## BaAlGe (space group P63/mmc), neutral Ba interstitial, 48-atom cell, from the pure elements
PET-OMAD-S (machine-learned potential) results
defect formation energy: 1.97 eV

## Sc3AgIn2 (space group P-3m1), (10-10) surface, 4.3 Å film
BEEF-vdW results
work function: 3.71 eV

## Ca2Au3InGa4 (space group P-4m2), Cd substituting for Ga (site 1 of 3), 5% Cd
PBEsol results
density of states within about 0.4 eV of the Fermi level: 0.421 states/eV per atom

## 4H-SnS2, manganese substitutional on tin (MnSn), 1 out of 18
SevenNet-0 (machine-learned potential) results
remark: doubtful: it includes the strain energy of another functional's geometry
substitution energy: 0.02 eV